When Fm-3m HoAs(100) on R-3c CaCO3(10-14) is calculated with r²SCAN+rVV10 (remark: this method failed a lab check: work of separation), the work per unit area to separate the interface into two free surfaces is 0.707 J/m2.

When Na2Se(111) [Fm-3m] on a RuS2(100) [Pa-3] substrate is calculated with r²SCAN+rVV10, the work per unit area to separate the interface into two free surfaces is 0.430 J/m2, the shortest nearest-neighbor distance across the interface is 2.64 Å and the interface dipole is -1.26 eV.

We ran r²SCAN+rVV10 on R3m BaTiO3(11-20) on I-42d CuInSe2(110) and found that its work per unit area to separate the interface into two free surfaces is 1.05 J/m2, its shortest nearest-neighbor distance across the interface is 2.25 Å and its interface dipole is -1.31 eV.

When Ag(111) [Fm-3m] on an Ag2SeO4(001) [Fddd] substrate is calculated with r²SCAN+rVV10 (remark: this method failed a lab check: work of separation), the work per unit area to separate the interface into two free surfaces is 1.18 J/m2.

We ran r²SCAN+rVV10 on Ia-3 Gd2O3(110) on F-43m BN(110) and found that its work per unit area to separate the interface into two free surfaces is 1.79 J/m2, its shortest nearest-neighbor distance across the interface is 1.48 Å and its interface dipole is -3.12 eV.

We ran r²SCAN+rVV10 on Fm-3m Rh(110) on Pm-3m NdCd(110), fit 4 and found that its work per unit area to separate the interface into two free surfaces is 3.89 J/m2, its shortest nearest-neighbor distance across the interface is 2.63 Å and its contact potential difference (CPD) is 1.01 eV.

When As2Te3(201) [C2/m] on an InP(110) [F-43m] substrate is calculated with r²SCAN+rVV10, the work per unit area to separate the interface into two free surfaces is 0.307 J/m2, the shortest nearest-neighbor distance across the interface is 3.01 Å and the interface dipole is -0.482 eV.

We ran r²SCAN+rVV10 on Nb3Ge(110) [Pm-3n] on a Ba3MgNb2O9(11-20) [P-3m1] substrate (remark: this method failed a lab check: work of separation) and found that its work per unit area to separate the interface into two free surfaces is 1.95 J/m2.

When Pm-3m HfRu(111) on Fm-3m Au(111) is calculated with r²SCAN+rVV10, the work per unit area to separate the interface into two free surfaces is 3.55 J/m2, the shortest nearest-neighbor distance across the interface is 2.63 Å and the contact potential difference (CPD) is -1.11 eV.

When PdCoO2(01-12) [R-3m] on a Pt3Te4(0001) [R-3m] substrate is calculated with r²SCAN+rVV10, the work per unit area to separate the interface into two free surfaces is 0.923 J/m2, the shortest nearest-neighbor distance across the interface is 2.40 Å and the contact potential difference (CPD) is 0.205 eV.

We ran r²SCAN+rVV10 on In(110) [I4/mmm] on a TiC(100) [Fm-3m] substrate and found that its work per unit area to separate the interface into two free surfaces is 1.57 J/m2, its shortest nearest-neighbor distance across the interface is 2.30 Å and its contact potential difference (CPD) is -0.393 eV.

We ran r²SCAN+rVV10 on BeSiN2(100) [Pna21] on a ZrSiO4(110) [I41/amd] substrate and found that its work per unit area to separate the interface into two free surfaces is 0.858 J/m2, its shortest nearest-neighbor distance across the interface is 1.78 Å and its interface dipole is 1.83 eV.

When TmMg(100) [Pm-3m] on a TaTe4(110) [P4/mcc] substrate is calculated with r²SCAN+rVV10, the work per unit area to separate the interface into two free surfaces is 2.93 J/m2, the shortest nearest-neighbor distance across the interface is 2.85 Å and the contact potential difference (CPD) is -0.808 eV.

We ran r²SCAN+rVV10 on ZrIr3(111) [Pm-3m] on a Mg2Sn(111) [Fm-3m] substrate (remark: this method failed a lab check: work of separation) and found that its work per unit area to separate the interface into two free surfaces is 2.25 J/m2.

We ran r²SCAN+rVV10 on CsPbF3(110) [Pm-3m] on a GaAs(110) [F-43m] substrate and found that its work per unit area to separate the interface into two free surfaces is 0.592 J/m2, its shortest nearest-neighbor distance across the interface is 1.91 Å and its interface dipole is -1.98 eV.

We ran r²SCAN+rVV10 on F-43m AlP(111)A on R-3m RbTmO2(10-14) and found that its work per unit area to separate the interface into two free surfaces is 1.25 J/m2, its shortest nearest-neighbor distance across the interface is 1.84 Å and its interface dipole is 3.48 eV.

We ran r²SCAN+rVV10 on Mo(110) in contact with rock salt-type LiCl(110) (remark: this method failed a lab check: a work of adhesion's change between two substrates) and found that its reversible work per unit area to separate the interface into two free surfaces is 0.750 J/m2, its W_adh (upper limit 2 × metal surface energy) is 0.750 J/m2 and its Young contact angle θ_Y is 141 °.

We ran r²SCAN+rVV10 on CoSi2(110) [Fm-3m] on a CdTe(110) [F-43m] substrate (remark: this method failed a lab check: work of separation) and found that its work per unit area to separate the interface into two free surfaces is 1.13 J/m2.

We ran r²SCAN+rVV10 on AlInP2(112) [P-4m2] [zincblende (110)] on a LaVO4(010) [P21/c] substrate and found that its work per unit area to separate the interface into two free surfaces is 0.984 J/m2, its shortest nearest-neighbor distance across the interface is 1.83 Å and its interface dipole is 0.936 eV.

When WB(001) [I41/amd] on a Zn(0001) [P63/mmc] substrate, lattice match 2 is calculated with r²SCAN+rVV10, the work per unit area to separate the interface into two free surfaces is 2.37 J/m2, the shortest nearest-neighbor distance across the interface is 2.30 Å and the contact potential difference (CPD) is 0.496 eV.

We ran r²SCAN+rVV10 on P63mc CdSe(0001)B on R-3 NiTiO3(0001), fit 2 and found that its work per unit area to separate the interface into two free surfaces is 0.980 J/m2, its shortest nearest-neighbor distance across the interface is 2.29 Å and its interface dipole is -0.281 eV.

When Ti6O(10-10) [P-31c] on a TaN(100) [Fm-3m] substrate is calculated with r²SCAN+rVV10, the work per unit area to separate the interface into two free surfaces is 3.66 J/m2, the shortest nearest-neighbor distance across the interface is 2.02 Å and the contact potential difference (CPD) is 0.201 eV.

We ran r²SCAN+rVV10 on Mg3Nb6O11(0001) [P-3m1] on a MoSe2(0001) [P63/mmc] substrate and found that its work per unit area to separate the interface into two free surfaces is 0.936 J/m2, its shortest nearest-neighbor distance across the interface is 2.72 Å and its interface dipole is -0.974 eV.

When ZrPtGe(001) [Pnma] on a TiN(100) [Fm-3m] substrate is calculated with r²SCAN+rVV10, the work per unit area to separate the interface into two free surfaces is 1.74 J/m2, the shortest nearest-neighbor distance across the interface is 2.08 Å and the contact potential difference (CPD) is 1.67 eV.

We ran r²SCAN+rVV10 on Be(0001) [P63/mmc] on a PtS2(0001) [P-3m1] substrate (remark: this method failed a lab check: work of separation) and found that its work per unit area to separate the interface into two free surfaces is 0.640 J/m2.

When Fm-3m Al(100) on P63/mcm Zr5Al3C(10-10) is calculated with r²SCAN+rVV10, the work per unit area to separate the interface into two free surfaces is 3.13 J/m2, the shortest nearest-neighbor distance across the interface is 2.60 Å and the contact potential difference (CPD) is -0.349 eV.

When R-3m NaLuS2(10-14) on I-42d CuGaSe2(110), fit 3 is calculated with r²SCAN+rVV10, the work per unit area to separate the interface into two free surfaces is 0.618 J/m2, the shortest nearest-neighbor distance across the interface is 2.31 Å and the interface dipole is -1.40 eV.

When Fm-3m Ca(100) on Fm-3m TaN(100), fit 2 is calculated with r²SCAN+rVV10, the work per unit area to separate the interface into two free surfaces is 1.42 J/m2, the shortest nearest-neighbor distance across the interface is 2.39 Å and the contact potential difference (CPD) is -0.276 eV.

When RuSi(100) [P213] on a NaF(100) [Fm-3m] substrate is calculated with r²SCAN+rVV10, the work per unit area to separate the interface into two free surfaces is 0.803 J/m2, the shortest nearest-neighbor distance across the interface is 2.31 Å and the interface dipole is 1.84 eV.

We ran r²SCAN+rVV10 on Im-3m Li(100) on Cmcm FeAl6(111), fit 4 and found that its work per unit area to separate the interface into two free surfaces is 1.66 J/m2, its shortest nearest-neighbor distance across the interface is 2.59 Å and its contact potential difference (CPD) is -1.31 eV.

When TaO2(100) [P42/mnm] on a MgPd(111) [Pm-3m] substrate is calculated with r²SCAN+rVV10, the work per unit area to separate the interface into two free surfaces is 1.47 J/m2, the shortest nearest-neighbor distance across the interface is 1.93 Å and the contact potential difference (CPD) is 0.0558 eV.

We ran r²SCAN+rVV10 on Ca3BN3(110) [P4/mmm] on an InOF(100) [Fddd] substrate and found that its work per unit area to separate the interface into two free surfaces is 1.91 J/m2, its shortest nearest-neighbor distance across the interface is 2.08 Å and its interface dipole is -2.84 eV.